First-principles data

Formula	Symmetry	System	Functional	Remark	Result	measured
β-lutetium pyrosilicate	-	-	r²SCAN	doubtful: it includes the strain energy of another functional's geometry	energy of formation -3.60 eV per atom	-
tantalum disulfide	-	ultrathin sheet, both in-plane lattice constants changed by +2%	GGA-PBE	-	mean distance to the nearest neighbour 2.500 Å; height between the outermost atoms 3.085 Å; shortest distance from Ta to its first shell of neighbours 2.500 Å; longest distance from Ta to its first shell of neighbours 2.500 Å	-
Sb2Se2Te	-	sheet, +0.75% biaxial strain in its plane	GGA-PBEsol	-	hole mass (harmonic mean over directions) 0.469 m_e; energy relative to the unstrained cell 0.796 meV/atom; mean in-plane stress, positive in tension 0.632 N/m	-
Ga6PAs3Sb2	P3m1	-	r²SCAN	-	volume 20.2 Å³ per atom	-
Rh-Au-Ag compound Rh2AuAg	P2/m	fixed Pt2AuAg cell	AM05	-	net moment 0.00 μB per atom	-
lead tantalum tin oxide Pb2TaSnO6	P4/mmm	-	MACE-MPA-0 (machine-learned potential)	-	volume 14.3 Å³ per atom	-
bcc iron	Im-3m	-	GGA-PBE	-	density of states within about 0.2 eV of the Fermi level 0.954 states/eV per atom; mean Fermi velocity 3.907 10⁵ m/s; spin polarisation near the Fermi level 45.28 %; shear modulus (Hill average) 81.27 GPa; Young's modulus (Hill average) 213.3 GPa; elastic constant C11 271.1 GPa	shear modulus = 81.4 GPa (α), Young's modulus = 211.4 GPa (293 K, soft iron), C11 = 237 GPa (α, bcc, single crystal, 298 K)
Pt3NiGe2Si2	Pm	+1% biaxial strain in the (100) plane	GGA-PBEsol	-	longest distance from Si to its first shell of neighbours 2.821 Å; strain normal to the (100) plane -0.955 %	-
indium scandium manganese oxide InScMn2O6	P-3m1	-2.4% equibiaxial strain in (0001)	GGA-PBEsol	-	strain normal to the (0001) plane 2.313 %	-
hafnium niobium nitride HfNb5N6	C2/m	-	r²SCAN	-	lattice constant a 16.14 Å; lattice constant b 3.098 Å; lattice constant c 5.522 Å; density 9.228 g/cm³; mean distance to the nearest neighbour 2.184 Å; β of the conventional cell 108.6 °	-
GeBiGaS4	R3m	-	MACE-MPA-0 (machine-learned potential)	doubtful: it includes the strain energy of another functional's geometry	energy of formation -0.32 eV per atom	-
ordered In0.8Ga0.2Sb	R3m	-	LAK	doubtful	density of states within about 0.2 eV of the Fermi level 0.016 states/eV per atom	-
tungsten niobium carbide WNb4C5	R-3m	-	PW91	-	density of states within about 0.2 eV of the Fermi level 0.408 states/eV per atom	-
ordered In0.875Al0.125P0.875As0.125	Pm	-	PBE+D3	-	volume 25.7 Å³ per atom	-
ThAu2	P6/mmm	at 1.5 GPa	WC	-	density of states within about 0.2 eV of the Fermi level 0.614 states/eV per atom; mean Fermi velocity 4.849 10⁵ m/s	-
MnCo4Ni3	P-4m2	-	GGA-PBE	-	density of states within about 0.2 eV of the Fermi level 0.920 states/eV per atom; spin polarisation near the Fermi level -29.72 %; largest spin moment on one atom 3.005 μB	-
gallium scandium nitride Ga5ScN6	Cm	-	GGA-PBEsol	-	volume 11.8 Å³ per atom	-
Ag2CaH2Cl2	P4/mmm	-	LDA	-	volume 19.1 Å³ per atom	-
lithium manganese fluoride Li2MnF4	Cmmm	-2% equibiaxial strain in (001)	PBE+U	-	theoretical band gap 3.82 eV	-
NaCl-type gallium nitride	-	-	HSE	-	theoretical band gap 1.63 eV	GaN (2H, P63mc): band gap = 3.39 eV (direct)
ordered Ta0.5Nb0.5GeSi	Cm	-	WC	-	density of states at the Fermi level 0.286 states/eV per atom	-
ordered ZnSe0.25Te0.75	I-42m	-	PBE+D3	doubtful: it includes the strain energy of another functional's geometry	energy of formation -0.48 eV per atom	-
ordered Sn0.25Si0.75O2	C2	-	SevenNet-0 (machine-learned potential)	without LO-TO splitting	top optical phonon 1143 cm⁻¹	-
TiS2	-	sheet	GGA-PBEsol	-	work function 5.73 eV	-